compound  system  method  remark  enthalpy at 298 K relative to the separated reactants [kJ/mol]
reactant complex of the gas-phase ligand exchange Cu(Me-amd) + BH3 → CuH + BH2N(C(CH3)(NCH3))(CH3)  singlet; Me-amd: N,N'-dimethylacetamidinate  PW6B95-D3(BJ)//ωB97X-D3(BJ)  not checked against measurements  -115.5